DFT results

crystal & space group & case & functional & remark & result \\
\hline
L12 AuPd3 & - & - & PW91 & - & near-Fermi-level density of states (DOS, window half-width ≈ 0.2 eV) 1.270 states/eV per atom; Fermi-surface average of vF 2.844 10⁵ m/s \\
wurtzite SiGe & P63mc & -1.2% biaxial strain in the (11-20) plane & GFN1-xTB (tight binding) & - & softest optical mode frequency at q = 0 (negative if unstable) 58.83 cm^-1 \\
antimony & No. 194 & - & LDA & doubtful & near-Fermi-level density of states (DOS, window half-width ≈ 0.4 eV) 0.445 states/eV per atom \\
Pb2BiTaO6 & No. 123 & - & PBE & - & volume per atom 15.7 Å³ per atom \\